transition-state theory on HSE06-D3(BJ)//r2SCAN+rVV10 predicts that the reaction O-H* + PCl3 → O-PCl2* + HCl on OH-terminated amorphous SiO2 (4.1 OH nm⁻²) (1.45 nm² surface unit cell, gas-phase pressure of 10 Pa) (remark: r2SCAN+rVV10 missed its lab check on sticking probabilities; one patch of a glass that a learned potential made; the slab has a lower form) has an Arrhenius activation energy for reaction from the adsorbed state (250 °C) of 1.63 eV, a log10 of the rate constant from the adsorbed state in s⁻¹ at 250 °C of -3.4, a log10(k_rev/s⁻¹) at 250 °C of -1.5 and a log10 of the reaction probability at 250 °C of -13.2.
r2SCAN-D4//ωB97X-D3(BJ) predicts that the gas-phase dissociation Me2C=CH2 → CH3C(CH)CH3 + H (parent molecule: isobutene) (remark: not checked against measurements) has a bond dissociation energy (BDE) at 0 K of 4.56 eV.
RPBE//rev-vdW-DF2 gives the reaction Ru(CH3)Cp(CO)2(g) + CH3CH2OH(g) → Ru(s) + CpH(g) + CH3CHO(g) + 2 CO(g) + CH4(g) (remark: this method missed its lab check, putting depositions too far uphill) a reaction energy (electronic) of 1.47 eV, a Gibbs free energy of reaction at 200 °C and 1 bar partial pressure of each gas of -0.87 eV, a Gibbs free energy of reaction at 300 °C and 1 bar partial pressure of each gas of -1.30 eV and a Gibbs free energy of reaction at 400 °C and 1 bar partial pressure of each gas of -1.72 eV.
r2SCAN-D4//ωB97X-D3(BJ) predicts that the gas-phase dissociative electron attachment e⁻ + ZnMe(CH2tBu) → ZnMe⁻ + CH2tBu (remark: not checked against measurements) has a thermochemical threshold Eth(0 K) of 2.07 eV.
HISS gives a Ga dangling bond (backed by three N) near the interface of Al2O3 on Al0.25Ga0.75N(0001) (0.9 Å into the Al0.25Ga0.75N from interface 1, the Ga face, (0001), of Al0.25Ga0.75N against Al2O3, total charge 0, reaction: Ga• + NH3 → Ga-NH2 + H) (remark: one path at one site in one model; the released atom ends up bonded, not free; not checked against measurements) an energy at the top of the minimum-energy path relative to the unreacted neutral dangling bond and isolated NH3 of 2.28 eV and a final-state energy relative to the isolated neutral dangling bond and gas-phase NH3 of 1.89 eV.
ωB97X-D3(BJ) gives gaseous GeH2Br2⁺ (doublet, cation of: dibromogermane) a ZPVE of 0.487 eV, a lowest harmonic vibrational frequency of 146 1/cm and a highest normal-mode frequency (harmonic) of 2313 1/cm.
PBEsol predicts that a single Al adatom on Si(100)-(2×1), with one H on each dimer atom (including any reaction with the surface) (remark: the same calculation in r2SCAN+rVV10 missed its lab check; it reacts with the surface, and a lower structure may well be missing) has an adatom binding energy Eb, free-atom reference (positive = bound) of 1.77 eV.
r2SCAN+rVV10 gives layered perovskite Sr3Ti2O7 (Ruddlesden-Popper type) with Hf occupying 1 of the Ti sites in every 2 formula units (stress-free, space group C2, the ideal Ruddlesden-Popper cell's axes a ≤ b) (remark: not checked against measurements; the cell is polar, so this may be a frozen ferroelectric's response; includes local shifts around the defects) an ionic polarisation using formal charges of 1.2 μC cm⁻².
LAK ΔSCF on r2SCAN geometries gives a random atom in amorphous In-Ga-Zn oxide (In:Ga:Zn = 5:1:3) (defect-free) (remark: not checked against measurements; a learned potential made the glass) a Zn 2p core-level shift (CLS) averaged over 8 sites and referenced to the mean Zn binding energy in the defect-free film of -0.07 eV, a Zn 2p binding energy minus its mean over Zn atoms in the defect-free film, lowest of 8 sites of -0.39 eV, a XPS binding-energy shift of Zn 2p from the zinc average in the defect-free film (highest value among 8 sites) of 0.58 eV and a 1-standard-deviation spread of the Zn 2p XPS chemical shift over 8 sites of 0.31 eV.
HSE06 predicts that V_N near the SiO2/Si3N4 interface (at a depth of 3.1 Å in amorphous Si3N4 from interface 1, 3-fold coordinated by Si) (remark: one site in one model; not converged with the cell's size; this method missed its lab check; includes rebonding) has a ΔQ (-1/-3) of 13.2 amu^½ Å.
PBEsol predicts that perovskite SrTiO3 with 1 Hf for Ti in 4 formula units ((111) film at -2% biaxial strain, space group P1) (remark: not checked against measurements; for one orientation of the dopants) has a deformation energy vs. the unstressed lattice of 48.0 meV per formula unit and a mean in-plane stress σ∥ (tension positive) of -6.5 GPa.
HSE06 gives interstitial F next to interstitial H in monoclinic HfO2 (space group P21/c) (charge +1, spin 1/2, about C1 symmetry, nucleus: O with 1 F at 2.12 Å, 3 Hf at 2.17 to 2.22 Å and 1 O at 2.23 Å, with the most spin) an oxygen-17 hyperfine interaction tensor eigenvalue closest to zero of 49.0 MHz, a ¹⁷O A-tensor eigenvalue of intermediate magnitude of 49.4 MHz, an oxygen-17 hyperfine interaction tensor eigenvalue farthest from zero of -296 MHz and a core-polarization contribution to the ¹⁷O isotropic hyperfine coupling constant of 98.6 MHz.
ωB97M(2)//PBE0-D3(BJ) gives the gas-phase reaction [SrI2]2 → 2 SrI2 (remark: not checked against measurements) a ΔH_298K of dissociation of 214.8 kJ mol⁻¹.
ωB97X-D3(BJ) predicts that gaseous AlCl3(AsH3)⁻ (doublet, anion of: (arsine)trichloroaluminium) has a ZPVE of 0.677 eV, a lowest harmonic vibrational frequency of 63 1/cm and a highest normal-mode frequency (harmonic) of 2269 1/cm.
LAK + Landauer transport gives the Σ9 (221)[1-10] symmetric tilt grain boundary in CsCl-type NiAl doped with interstitial hydrogen (boundary loaded with 4.06 solute atoms per nm²) (remark: the same calculation in r2SCAN missed its lab check on pure metals' clean boundaries; a lower structure may exist; may not be converged) a solute-induced increase in specific grain boundary resistance of 0.020 fΩ m², a specific resistance of 1.20 fΩ m², a mean electron reflection probability of 56.0 % and a Landauer G/A of 0.4662 ×10¹⁵ S/m².
r2SCAN gives tetragonal P42/nmc HfO2 co-doped with Y on 6.25% of cation sites and F on 3.12% of anion sites (0 GPa, Hf30Y2O62F2 quasirandom supercell, single configuration) (remark: not checked against measurements; the tetragonal cell is distorted, and is tetragonal only on average) a shortest cell edge in the pseudocubic setting of 5.099 Å, an intermediate pseudocubic lattice parameter of 5.099 Å and a length of the longest pseudocubic cell edge of 5.208 Å.
LAK ΔSCF on r2SCAN geometries gives a hydroxyl's O at interstitial H (charge +1) in amorphous In-Ga-Zn oxide (In:Ga:Zn = 5:1:6) (remark: a learned potential made the glass; some sites include a lasting rearrangement of the glass) a 1-standard-deviation spread of the O 1s XPS chemical shift over 16 sites of 0.36 eV.
r2SCAN + SOC + Boltzmann transport with a constant mean free path predicts that zirconium sulfocarbide MAX phase (r2SCAN-relaxed structure) (remark: not checked against measurements) has an orbital contribution to the transverse MR ratio (3-axis avg., B·λ = 100 T·nm) of 3.4 %, an orbital contribution to the transverse MR ratio (3-axis avg., B·λ = 1000 T·nm) of 100 %, an ordinary (orbital) longitudinal magnetoresistance averaged over three axes at a field–mean-free-path product of 100 T nm of 1.2 % and an ordinary (orbital) longitudinal magnetoresistance averaged over three axes at a field–mean-free-path product of 1000 T nm of 25 %.
PBEsol ΔSCF on r2SCAN+rVV10 geometries gives a surface Al atom (bonded to 4 O, and to C of the adsorbate; 1.5 Å below the adsorbate-free surface's top heavy atom) beside reacted AlMe3 (split into C2H6Al (on O) and CH3 (on Al)) on amorphous Al2O3 with a surface OH density of 7.2 nm⁻² (surface coverage 0.90 nm⁻²) (remark: its lab check passed, but had no case like this; one small patch, and a learned potential made the glass; the surface is metastable, as it has a lower form; other products may be lower) a binding energy offset of the aluminum 2p3/2 photoemission peak from the substrate's own peak of -0.23 eV.
RPA@PBEsol//r2SCAN+rVV10 predicts that adsorption system of Mo(CO)6 on hydroxylated TiO2(001) (anatase), 4.7 terminal OH nm^-2 (adsorbed without dissociation, 0.78/nm²) (remark: not checked against measurements; the real surface's reconstruction is left out) has an adsorption energy E_ads (negative = exothermic) of -0.49 eV.
r2SCAN+rVV10 gives aluminum- and germanium-doped Pca2_1 ZrO2 with the two dopants on 12.5% and 6.25% of the cation sites respectively and 3.12% of the O sites vacant for charge compensation (unstressed, one Zr26Al4Ge2O62 SQS, uniform polarization inversion, polar → tetragonal → reversed polar) (remark: not checked against measurements; the polar phase is strongly distorted; the tetragonal structure is distorted; the reversed state isn't stable) an energy barrier to the tetragonal phase of 16.5 meV per formula unit.
DD-r2SCAN + one-dimensional multiphonon theory with HSE06 coupling predicts that sulfur at the silicon position in zinc-blende Si0.5Ge0.5 (ordered-alloy cell, N↑ − N↓ equivalent to 1 μB with defect charge +1 and 0 μB with defect charge 0) (remark: from an extrapolated curve; other routes probably dominate; such values missed their lab check badly, and real capture can be far faster) has an electron trapping cross-section at 300 K, direct multiphonon mechanism, trap charge +1 before capture of 4.9e-21 cm².
r2SCAN predicts that Cu (copper) (space group No. 225) (stretched along [100], otherwise unconstrained) has a relative change in volume ΔV/V0 under 1% tensile strain of 0.2 %, a relative change in volume ΔV/V0 under 2.5% tensile strain of 0.5 %, a relative change in volume ΔV/V0 under 5% tensile strain of 1.2 % and a relative change in volume ΔV/V0 under 7.5% tensile strain of 2.0 %.
transition-state theory on rev-vdW-DF2//r2SCAN+rVV10 gives the reaction [C2H3O2]* + Mo(NtBu)2(NMe2)2 → NMe2* + [C2H3O2]Mo(NtBu)2(NMe2)* (Mo(NtBu)2(NMe2)2 = bis(tert-butylimido)bis(dimethylamido)molybdenum) at a full inhibitor layer of acetic acid (bound by AcOH → C2H3O2* + ½ H2; 5.6 per nm²), less one molecule per cell, on clean (100)-oriented TiN surface (1.78 nm² surface unit cell, gas-phase pressure of 10 Pa) (remark: not checked against measurements; other bonds change too; the product can fall back, so it assumes a further step that takes 1 s; with estimated vibrations) a common logarithm of the net per-site reaction rate in s⁻¹ at 150 °C, competition from other reactions ignored of -23.8, a common logarithm of the net per-site reaction rate in s⁻¹ at 250 °C, competition from other reactions ignored of -20.9 and a common logarithm of the net per-site reaction rate in s⁻¹ at 350 °C, competition from other reactions ignored of -20.2.